Simulation summary

| Compound | Symmetry | Functional | Result | expt. |
|---|---|---|---|---|
| Fe5Si3O12 | Cc | r2SCAN+U | hole mass (along b) 18 m_e; hole mass (along a) 35 m_e | - |
| SrZnMnF6 | P312 | r2SCAN+U | hole mass (in the ab plane) 23 m_e; hole mass (along c) 33 m_e | - |
| alpha-K2Hg3Sn2S8 | - | r2SCAN+rVV10 | hole mass (along b) 0.73 m_e; hole mass (along a) 1.1 m_e; hole mass (along c) 1.2 m_e | - |
| KLi2PaBr8 | C2/m | r2SCAN+rVV10 | hole mass (along b) 1.7 m_e; hole mass (along a) 4.1 m_e | - |
| Sc3AlO6 | Cmc21 | r²SCAN | hole mass (along c) 1.1 m_e; hole mass (along a) 5.5 m_e; hole mass (along b) 9.6 m_e | - |
| Cs2LiF3 | C2/m | r²SCAN | hole mass (along b) 1.8 m_e; hole mass (at 3° from the normal to the ab plane) 20 m_e | - |
| Rb2TiI4Br2 | C2/m | r2SCAN+rVV10 | hole mass (along b) 0.57 m_e; hole mass (at 6° from [10−1]) 3.3 m_e; hole mass (at 31° from [101]) 7.8 m_e | - |
| ordered MgTe0.2Se0.8 | P3m1 | r2SCAN+rVV10 | hole mass (in the ab plane) 0.70 m_e | - |
| CdS (cadmium sulfide) | P63mc | r2SCAN+rVV10 | hole mass (in the ab plane) 1.2 m_e; hole mass (along c) 1.2 m_e | CdS (phase not stated): hole mass 0.7 m_e (in the basal plane, 4.2 K); CdS (wurtzite, P63mc): hole mass 0.81 m_e (along c, B valence band) |
| Tutton salt Tl2Co(SeO4)2·6H2O | - | r2SCAN+U | hole mass (at 5° from the normal to the ab plane) 44 m_e | - |
| KTaWO6 | Ima2 | r²SCAN | hole mass (along a) 1.4 m_e; hole mass (along b) 3.9 m_e; hole mass (along c) 7.0 m_e | - |
| KSrB5O9 | P21/c | r²SCAN | hole mass (at 4° from c) 4.2 m_e; hole mass (along b) 7.2 m_e; hole mass (at 4° from the normal to the bc plane) 16 m_e | - |